Formula & Symmetry & System & Functional & Result \\
\hline
Mo4SiB4(001) & P-4m2 & - & RPBE & DFT-RPBE adsorption energy E_ads of O -0.05 eV \\
Mg2FeIr2 & C2/m & (001) surface & DFT-r2SCAN & surface energy 1.1 J/m² \\
Rb2CuVTe2Se2 & C2/c & - & DFT-PBEsol & atomic volume 31 Å3/atom \\
Mg2SnI6 & P-31m & - & DFT-HSE06 & calculated E_g^dir 3.22 eV \\